DFT results

Zn2NF (Pna21) was studied in DFT (r2SCAN), where its density equals 4.20 g/cm³ and its cohesive energy E_c equals 3.16 eV/atom.

NaC6 (P2/m) (spin-orbit: if heavy) was studied in DFT (r2SCAN), where its logarithmic average phonon frequency ω_log in r2SCAN, including any spin-orbit correction equals 49.8 meV, its clean-limit London penetration depth (r2SCAN, with any spin-orbit correction) equals 53 nm, its clean-limit coherence length (r2SCAN, with any SOC correction) equals 12 nm, its relative width of the superconducting gap distribution on the Fermi surface in r2SCAN, with any spin-orbit coupling correction equals 62 % and its λ⟨ω²⟩ (r2SCAN, with any SOC correction) equals 8708 meV².